Simulation summary

Q: What does HSE give for the V_O + 2F defect close to the Al2O3/GaN(0001) interface (1.1 Å into the amorphous Al2O3 from interface 2, the N face, (000-1), of GaN against Al2O3) (remark: one site in one model; shallow levels aren't counted)?
A: The stable charge state for EF from EV to EC in GaN is 0.00 e.

Task: estimate the r²SCAN result for C on N's site with added H near the interface of pseudomorphic Al0.25Ga0.75N on GaN(0001) (3.6 Å into the Al0.25Ga0.75N from interface 1, the Ga face, (0001), of GaN against Al0.25Ga0.75N) (remark: one site in one model; shallow levels aren't counted).
Answer: stable charge state for EF from EV to EC in GaN 0.00 e

Q: What does TASK give for the Mg_Ga substitutional defect near the Si3N4/GaN interface, polar-face model (3.2 Å into the GaN from interface 1, the Ga face, (0001), of GaN against Si3N4) (remark: one site in one model; shallow levels aren't counted)?
A: The stable charge state for EF from EV to EC in GaN is -1 e.